{"formula": "TiSi2", "sg": "Cmcm", "case": "titanium self-interstitial (Ti_i)", "xc": "r²SCAN", "remark": "not checked against measurements; its lowest form is Ti on Si's site plus Si interstitial; a lower path may exist; uses lower magnetic states in which it wasn't relaxed", "migration volume (along b) [Å³]": 3.9, "Vineyard attempt frequency (along b) [THz]": 23, "magnitude of the saddle's imaginary frequency (along b) [THz]": 2.4}